DFT results

1. the first transition state in the aqueous cleavage of the Ta-O bond of TaO(OH)2-OTaO(OH)2 (a cluster model of Ta2O5) by HF2⁻ with NH4⁺, 3 further explicit waters, etchant at 1 mol/L, its parts already together, a path on which the metal first binds the new group; at this point: Ta-F forms and H transfer: ωB97M-V/SMD//B3LYP-D4 Ta-O Wiberg bond order (bond to the leaving group) 0.77, intrinsic atomic orbital charge on the central Ta 1.94 e, intrinsic atomic orbital charge on the leaving O -0.81 e